Calculated properties

Compound & Space group & Case & Theory & Mean Bader charge on 3 As atoms at 2.7 Å from the defect centre [e] & Mean Bader charge on 3 Ga atoms at 3.4 Å from the defect centre [e] & Mean Bader charge on 6 Ga atoms at 4.1 Å from the defect centre [e] & Mean Bader charge on 3 Ga atoms at 4.8 Å from the defect centre [e] \\
\hline
zinc-blende GaAs & F-43m & B on Ga's site next to Te on As's site, charge +1 & DFT-r2SCAN & -0.52 & 0.64 & 0.67 & 0.66 \\